crystal	symmetry	case	theory	remark	defect formation energy at mid-gap [eV]	equilibrium charge state for a mid-gap Fermi level [e]	defect formation energy ΔHD,q (q = +1, EF = EV) [eV]
MgZn7Se8	F-43m	In on Mg's site, an ordered alloy, with the pure elements as reservoirs	hybrid DFT (HSE06)	not checked against measurements	1.44	1	0.19